## germanium in Fd-3m, interstitial lithium atom at a 30° Shockley partial dislocation, Burgers vector 1/6⟨112⟩, line along ⟨110⟩, glide plane (111), core structure: glide set, with its core atoms paired along the line, one defect per 16.1 Å of line
r2SCAN results
nearest-neighbour distance of Li in the bulk, charge state +1: 2.54 Å
Löwdin partial charge of Li in the bulk for the +1 charge state: 0.75 e